Simulation summary

compound & system & method & remark & cation interlayer distance d_7,8, counted from the higher-vacuum-level face [Å] \\
\hline
a free-standing (110) film of 8 cation layers cut from monoclinic (P21/c) Hf0.5Zr0.5O2 & Hf and Zr in alternate planes, with 1 × (O added as a peroxide) on each face per 38 Å² cell & r2SCAN+rVV10 & not checked against measurements & 1.242 \\